First-principles data

Formula & System & Method & Remark & Result \\
\hline
hydroxyl-terminated hexagonal La2O3(0001) with a surface OH density of 10.0 nm⁻² & N atom (in C7H12NOZr; bonded to 2 C and Zr; accepting an H bond from O) of the adsorbed product of the step O-Zr(C5H5)(NMe2)2* + H2O → O-Zr(C5H5)(NMe2)(OH)* + HNMe2 (earlier: ZrCp(NMe2)3 binds at O-H and loses NMe2 as HNMe2), coverage 0.83 per nm² & HSE06 ΔSCF on r2SCAN+rVV10 geometries & not checked against measurements; one of several forms of this termination; the surface is metastable, as it has a lower form; the product may have lower forms; a little less sure, as it converged slowly & N 1s BE shift relative to the average over 3 N atoms with 2 C and one Zr neighbor in free ZrCp(NMe2)3 molecules -1.88 eV \\
fluorinated m-HfO2(-111) slab with 18.3 F atoms per nm² of surface & Si atom (bonded to O and 3 C) of intact adsorbed SiMe3(OMe), coverage 0.76 per nm² & HSE06 ΔSCF on r2SCAN+rVV10 geometries & its lab check passed, but had no case like this; the surface is metastable, as it has a lower form; a bond of the surface opens & Si 2p3/2 BE (vs. E_vac of the adsorbate-free surface, one-point calibration to experiment) 108.22 eV \\
indium zinc oxide (amorphous, 1 In per 2 Zn) & O atom (bonded to 4 Zn; 3.51 Å from the defect) at an O vacancy holding one H (charge +1; as H on metal; the missing O was bonded to 3 Zn; nearest metals Zn at 1.7 Å, Zn at 1.8 Å, Zn at 2.7 Å, Zn at 2.9 Å and Zn at 3.2 Å) & r2SCAN meta-GGA & such values missed their lab check; a learned potential made the glass & electric quadrupole coupling constant C_Q of the O-17 nucleus 2.27 MHz; η_Q 0.82 \\
InP & P-on-In antisite defect adjacent to a C dopant on a P site, charge +1, C3v symmetry, local vibrational mode: the 3rd highest of 8 found about its light atoms & r2SCAN meta-GGA & further local modes may be missing; may lie within the host's longitudinal optical band & ¹²C→¹³C isotope shift of the harmonic frequency for the defect's C atom -1.0 cm-1 \\
hydroxylated bixbyite-type Y2O3(111) (3.1 bridging OH nm⁻²) & band of the antisymmetric deformation of CH3 bonded to Si (6 modes per cell) at the reacting site after the step O-H* + SiMe3(NMe2) → O-SiMe3* + HNMe2, 1.9 nm² cell & GGA-PBEsol & such values missed their lab check in r2SCAN+rVV10; the product may have lower forms & intensity-weighted mean harmonic frequency 1400 cm-1 \\
α-cristobalite SiO2(101) with 4.9 single silanols per nm² & band of the torsion of OH bonded to Hf (one mode per cell) at the reacting site before the step Hf-O-H* + Ti(OMe)4 → Hf-O-Ti(OMe)3* + MeOH (earlier: HfCl4 binds at O-H and loses Cl as HCl, then H2O replaces the grafted group's Cl with OH, releasing HCl (three times)), 1.6 nm² cell & rev-vdW-DF2 & such values missed their lab check in r2SCAN+rVV10; less sure, as it couples to atoms that were held & harmonic frequency 419 cm-1 \\
Co at the Σ3 (112)[1-10] symmetric tilt grain boundary in fcc Rh & substituting for Rh, 2.83 solute atoms per nm² & DFT-LDA & - & Co dopant magnetic moment 1.37 Bohr magnetons \\
surface reaction BH3(ads) + F(ads) → BH2(ads) + HF(ads) on Ir(211) bearing 12.8 preadsorbed F per nm² & 1.09 nm² cell & rev-vdW-DF2 & not checked against measurements; the layer rearranges into a higher form than its reference, and a lower one may exist; a bond is so stretched that an adsorbate may be little more than its pieces; an adsorbed state may be short-lived & Δ_rE for separately adsorbed species -0.61 eV \\